DFT results

formula; symmetry; case; functional; result
Sr3FeMoO7; I4mm; -; r2SCAN+U and PBEsol+U; highest polar longitudinal optical phonon frequency 810 cm^-1
RbYO2; R-3m; at 600 K; DFT-r2SCAN; "cutoff frequency for 50% of the phonon heat transport in 100 nm grains 110 cm^-1; cutoff frequency for 90% of the phonon heat transport in 100 nm grains 291 cm^-1"
BaY2Si3O10; P21/m, No. 11; at 300 K; DFT-r2SCAN; "lattice thermal conductivity 3.1 W/mK; isotope-pure lattice thermal conductivity (LTC) 3.1 W/mK; lattice thermal conductivity of a polycrystal with 100 nm grains 2.3 W/mK; lattice contribution to the thermal diffusivity 1.5 mm²/s; isochoric volumetric heat capacity 2.10 MJ/(m³ K); heat-capacity-weighted relative anharmonic linewidth (% of phonon frequency) 1.8"
Sr2YbMoO6; P21/c, No. 14; XPS Sr 3d5/2 signal; r2SCAN+U; BE relative to the VBM 133.24 eV
YMnAlS4; Imma; at 600 K; DFT-r2SCAN; "cutoff frequency for 50% of the phonon heat transport in 100 nm grains 54 cm^-1; cutoff frequency for 90% of the phonon heat transport in 100 nm grains 200 cm^-1"
Rb3BiO3; P213, No. 198; at 300 K; DFT-r2SCAN; "cubic-to-harmonic force ratio in percent at classical thermal displacements 25; percent of heat-carrying phonon scattering due to four-phonon processes 19; Wigner coherence term as a percentage of total κ_L 28"
MgCdSe2; Cm, No. 8; -; r2SCAN+rVV10 and r2SCAN; 46 component of the elastic stiffness tensor in Voigt notation -0.4 GPa
NH4Ge3O4(BO4); P-1, No. 2; free carriers (electrons); r2SCAN + spin-orbit coupling; "thermopower at 900 K for a doping level of 1e+18 cm⁻³ -548 uV/K; thermopower at 900 K for a doping level of 1e+19 cm⁻³ -351 uV/K; thermopower at 900 K for a doping level of 1e+20 cm⁻³ -167 uV/K"
TiTa3O6; R-3; at 300 K; r2SCAN+U; "κ_L ∥ a (within one 100 nm grain) 4.5 W/mK; intragrain lattice thermal conductivity along b for a grain size of 100 nm 4.5 W/mK; single-grain lattice thermal conductivity κ_l (c axis, 100 nm grain) 5.9 W/mK"
BiSiTe3; R-3; -; HSE06 + spin-orbit coupling; "intrinsic conductivity per unit relaxation time (σ/τ) at T = 300 K 0.00035 ×10¹⁸ per Ω m s; intrinsic conductivity per unit relaxation time (σ/τ) at T = 600 K 0.048 ×10¹⁸ per Ω m s; intrinsic conductivity per unit relaxation time (σ/τ) at T = 900 K 0.34 ×10¹⁸ per Ω m s"
RbBa4Sb3O; I4/mcm; -; r2SCAN+rVV10 and r2SCAN; "centre wavenumber of the strongest Raman band 167 cm^-1; percentage share of the strongest Raman line in the spectrum's area 32; Raman efficiency dS/dΩ of the most intense line 930 ×10⁻⁹ per cm per sr; differential Raman cross section per unit volume summed over all lines 2900 ×10⁻⁹ per cm per sr; Tr(ε_∞)/3 6.93"
BiCuOSe; P4/nmm, No. 129; -; DFT-r2SCAN; Tr(ε_∞)/3 12.93
AlSe; P-6m2, No. 187; -; r2SCAN and r2SCAN+rVV10; highest polar longitudinal optical phonon frequency 350 cm^-1
Zr6RuTe2; P-62m, No. 189; -; DFT-r2SCAN; ħω_max 28 meV
Na3NpO4(OH)2·2H2O; P21/c; -; DFT-r2SCAN; "Na RMS displacement per axis at 0 K 0.072 Å; Np RMS displacement per axis at 0 K 0.031 Å; O RMS displacement per axis at 0 K 0.071 Å; H RMS displacement per axis at 0 K 0.131 Å"
CaNiP4O12; C2/c, No. 15; -; r2SCAN+U; "phonon cut-off frequency ν_max 1360 cm^-1; maximum longitudinal phonon frequency at the Gamma point 1345 cm^-1; mean phonon frequency 521 cm^-1; equivalent Debye temperature for the first phonon frequency moment 1000 K; width of the widest forbidden frequency range between phonon bands 114 cm^-1; zero-point energy 96.9 meV per atom"